DFT results

r2SCAN+D3(BJ) gives Cl (chlorine) in Pbca, #61 (under 6 GPa pressure) a harmonic mean of the directional hole effective masses of 1.504 m₀. r2SCAN+rVV10 gives R-niobium pentoxide (under biaxial strain of +1.5% in the (100) plane, other dimensions fixed) a harmonic mean of the directional hole effective masses of 1.964 m₀, a strain energy Es of 6.589 meV atom⁻¹ and an average in-plane stress (σxx + σyy)/2 (tensile > 0) of 4.748 GPa. TASK gives ZrTiO4 (zirconium titanate) in P-421m, #113 (+2% strain applied along the [001] axis) a harmonic mean of the directional hole effective masses of 2.086 m₀. TASK predicts that C16H30Si2 in P-1 (at 0.5 GPa) has a harmonic mean of the directional hole effective masses of 2.754 m₀.